| crystal | symmetry | system | functional | remark | result |
|---|---|---|---|---|---|
| wurtzite AlN | P63mc | Ni on Al's site | HSE06 | - | (+/0) donor level above the valence band 0.23 eV; (+/0) donor level below the conduction band 5.37 eV; (0/-) acceptor level above the valence band 2.18 eV; (0/-) acceptor level below the conduction band 3.42 eV; (-/2-) double acceptor level above the valence band 4.74 eV; (-/2-) double acceptor level below the conduction band 0.86 eV |
| Zn2CdMg2Te5 | No. 119 | Li_Zn | HSE06 | - | (0/-) acceptor level above the valence band 0.12 eV; (0/-) acceptor level below the conduction band 2.21 eV |
| SrZrP2O8 | No. 2 | O_i | HSE06 | - | (2+/+) double donor level above the valence band 0.33 eV; (2+/+) double donor level below the conduction band 5.77 eV; (+/0) donor level above the valence band 1.70 eV; (+/0) donor level below the conduction band 4.40 eV; (0/2-) transition level above the valence band 3.30 eV; (0/2-) transition level below the conduction band 2.79 eV |
| Y2CaS4 | No. 62 | Y_Ca | r2SCAN with HSE06 band edges | further charges may be stable | (+/0) donor level above the valence band 2.43 eV; (+/0) donor level below the conduction band 0.03 eV |